DFT results

formula & functional & remark & Em of the Ag vacancy along [001] [eV] & Em of the Ag vacancy along [14̄0] [eV] & self-interstitial migration barrier along [001] (Ag) [eV] \\
\hline
Ag self-diffusion along the Σ17 (410)[001] symmetric tilt grain boundary in fcc Ag & PBEsol & the same calculation in r2SCAN missed its lab check & 0.29 & 0.48 & 0.06 \\